{"formula": "intermetallic VFe2Pt2", "case": "thin film exposing the (001) face, ~8 Å slab cut parallel to the {110} planes of the tetragonal parent structure", "xc": "DFT-PBEsol", "remark": "doubtful", "mean density of states in a window of roughly ±0.2 eV centred on EF [states/eV per atom]": 1.079, "electron spin polarization in an energy window around EF [%]": -34.87, "maximum spin magnetic moment on a single atom [μ_B]": 2.766}
{"formula": "niobium rhodium antimonide NbRhSb", "sg": "F-43m, no. 216", "case": "(110) slab, t_film = 6.5 Å", "xc": "DFT-PBEsol", "mean density of states in a window of roughly ±0.2 eV centred on EF [states/eV per atom]": 0.562, "maximum spin magnetic moment on a single atom [μ_B]": 0.000}
{"formula": "tantalum nickel silicide TaNiSi", "sg": "R-3m, no. 166", "case": "(11-20) slab, t_film = 3.9 Å", "xc": "MS-B86bl", "mean density of states in a window of roughly ±0.2 eV centred on EF [states/eV per atom]": 0.943}
{"formula": "intermetallic MnAu3 (100) surface", "sg": "I4/mmm, no. 139", "case": "t_film = 8.0 Å", "xc": "DFT-PBEsol", "remark": "doubtful", "mean density of states in a window of roughly ±0.2 eV centred on EF [states/eV per atom]": 0.555}
{"formula": "intermetallic SrLa5Ag6", "case": "thin film exposing the (010) face, parent-cubic {110} orientation, thickness of about 8 Å, with replacement of the outermost silver by copper", "xc": "hybrid DFT (HSE06)", "mean density of states in a window of roughly ±0.2 eV centred on EF [states/eV per atom]": 0.761}
{"formula": "nickel selenide NiSe", "sg": "P42/mnm, no. 136", "case": "(100) slab, t_film = 9.6 Å", "xc": "hybrid DFT (HSE06)", "mean density of states in a window of roughly ±0.2 eV centred on EF [states/eV per atom]": 0.685}
{"formula": "Ba2Sc2Sb2P", "sg": "I4/mmm", "xc": "DFT-PBEsol", "mean density of states in a window of roughly ±0.2 eV centred on EF [states/eV per atom]": 0.853, "G_VRH [GPa]": 27.12, "aggregate Young's modulus Y (VRH) [GPa]": 67.94, "elastic constant C11 [GPa]": 124.5, "elastic constant C12 [GPa]": 21.51, "elastic constant C13 [GPa]": 11.95}
{"formula": "ordered NbW0.5Mo0.5", "sg": "Fm-3m, no. 225", "xc": "DFT (LDA)", "mean density of states in a window of roughly ±0.2 eV centred on EF [states/eV per atom]": 0.587, "average Fermi velocity [10⁵ m/s]": 8.115}
{"formula": "intermetallic Rh3PtAl4 (110) surface", "sg": "P4/mmm, no. 123", "case": "t_film = 8.3 Å", "xc": "r²SCAN+SOC", "mean density of states in a window of roughly ±0.2 eV centred on EF [states/eV per atom]": 0.395}
{"formula": "Sc4C2F3", "sg": "P-3m1, no. 164", "case": "two-dimensional (2D) nanosheet, 2-layer", "xc": "rVV10", "mean density of states in a window of roughly ±0.2 eV centred on EF [states/eV per atom]": 0.361}
{"formula": "intermetallic Hf2PtAu (001) surface", "sg": "P21/m, no. 11", "case": "t_film = 12.6 Å", "xc": "DFT-PBEsol", "mean density of states in a window of roughly ±0.2 eV centred on EF [states/eV per atom]": 0.699}
{"formula": "Y5ScAl4", "sg": "P4/mmm", "case": "(110) surface, 10.1 Å film", "xc": "HSE12", "mean density of states in a window of roughly ±0.2 eV centred on EF [states/eV per atom]": 0.441}
{"formula": "intermetallic Ir4Rh3 (001) surface", "sg": "I4/mmm, no. 139", "case": "t_film = 13.3 Å", "xc": "DFT (r2SCAN)", "mean density of states in a window of roughly ±0.2 eV centred on EF [states/eV per atom]": 1.048}
{"formula": "titanium nickel phosphide Ti2NiP", "sg": "P21/m, no. 11", "xc": "DFT (r2SCAN)", "mean density of states in a window of roughly ±0.2 eV centred on EF [states/eV per atom]": 0.672}
{"formula": "intermetallic HfPt2Au (110) surface", "sg": "P4/mmm, no. 123", "case": "t_film = 9.7 Å", "xc": "hybrid DFT (HSE06)", "mean density of states in a window of roughly ±0.2 eV centred on EF [states/eV per atom]": 0.327}
{"formula": "intermetallic LaYRuPd (110) surface", "sg": "F-43m, no. 216", "case": "t_film = 9.9 Å", "xc": "hybrid DFT (HSE06)", "mean density of states in a window of roughly ±0.2 eV centred on EF [states/eV per atom]": 0.430}